[Meep, on r2SCAN] InAl3Bi4 (I-42m): extinction ratio of the wire grid at 365 nm = 52.4 dB, wire-grid polarizer transmittance at 365 nm = 58 %
[Meep, on r2SCAN] D022 TaPt3: extinction ratio of the wire grid at 365 nm = 47.3 dB, wire-grid polarizer transmittance at 365 nm = 60 %
[Meep, on r2SCAN] Re4CN (P-6m2): extinction ratio of the wire grid at 365 nm = 55.2 dB, wire-grid polarizer transmittance at 365 nm = 56 %
[Meep, on r2SCAN with the gap of HSE06] Ca3Mg2Al4Si4P2 (C2/m), gap: HSE06, wavelength: 365, period: 100, width: 27, height: 150: extinction ratio of the wire grid at 365 nm = 54.4 dB, wire-grid polarizer transmittance at 365 nm = 66 %
[an index that was given by hand] Ag3Ge5P6 (I-43m), gap: HSE06, wavelength: 365, period: 100, width: 30, height: 150 (remark: with an index that was given by hand): extinction ratio of the wire grid at 365 nm = 59.2 dB, wire-grid polarizer transmittance at 365 nm = 58 %, n (film, λ = 365 nm) = 3.96, imaginary refractive index k of the film at 365 nm = 2.38
[Meep, on r2SCAN with the gap of HSE06] PbPTe3 (R-3): extinction ratio of the wire grid at 365 nm = 42.7 dB, wire-grid polarizer transmittance at 365 nm = 62 %
[Meep, on r2SCAN with the gap of HSE06] Co4RuBe20Al4Si (R3m) (remark: a lower bound): extinction ratio of the wire grid at 365 nm = 67.6 dB
[Meep, on r2SCAN] TaWN (P4/nmm): extinction ratio of the wire grid at 365 nm = 31.2 dB, wire-grid polarizer transmittance at 365 nm = 65 %
[Meep, on r2SCAN] thorium dodecaboride (Fm-3m): extinction ratio of the wire grid at 365 nm = 21.7 dB, wire-grid polarizer transmittance at 365 nm = 66 %
[Meep, on r2SCAN with the gap of HSE06] Mg3BiN (P6_3/mmc): extinction ratio of the wire grid at 365 nm = 55.7 dB, wire-grid polarizer transmittance at 365 nm = 59 %
[Meep, on r2SCAN+U] Mn15WO32 (Fmmm), gap: HSE06, wavelength: 365, period: 100, width: 30, height: 150: extinction ratio of the wire grid at 365 nm = 20.7 dB, wire-grid polarizer transmittance at 365 nm = 70 %
[an index that was given by hand] RhSbAs (P21/c), gap: HSE06, wavelength: 365, period: 100, width: 30, height: 150 (remark: a lower bound, with an index that was given by hand): extinction ratio of the wire grid at 365 nm = 67.6 dB
[Meep, on r2SCAN] TiRe4N3 (P6_3/mmc): extinction ratio of the wire grid at 365 nm = 45.3 dB, wire-grid polarizer transmittance at 365 nm = 61 %
[Meep, on r2SCAN] Sc4Hf2Tc3Al3 (P4/mmm): extinction ratio of the wire grid at 365 nm = 35.7 dB, wire-grid polarizer transmittance at 365 nm = 65 %
[Meep, on r2SCAN with the gap of HSE06] OsGaAl (Fdd2): extinction ratio of the wire grid at 365 nm = 33.3 dB, wire-grid polarizer transmittance at 365 nm = 61 %
[Meep, on r2SCAN with the gap of HSE06] Mg5Ag2Sb4 (P-42m): extinction ratio of the wire grid at 365 nm = 52.2 dB, wire-grid polarizer transmittance at 365 nm = 54 %